Computed values

When an O atom (bonded to 3 In and 1 Zn; 2.81 Å from the defect) at an O vacancy holding one H (charge +1; as H on metal; the missing O was bonded to 2 In and 1 Zn; nearest metals In at 2.0 Å, In at 2.1 Å, Zn at 2.2 Å, Zn at 3.1 Å and Ga at 3.2 Å) in amorphous InGaZnO4 of low density (5.24 g/cm³) is calculated with LAK on r2SCAN geometries (remark: such values missed their lab check; a learned potential made the glass), the C_Q(¹⁷O) is 2.10 MHz.